First-principles data

We ran PBEsol on La2CdZnP2O2 (P-4m2) and found that its orientationally averaged effective hole mass (harmonic average) is 0.373 m0, its G_VRH is 40.11 GPa, its aggregate Young's modulus Y (VRH) is 102.7 GPa, its C11 is 174.2 GPa and its C12 is 43.58 GPa.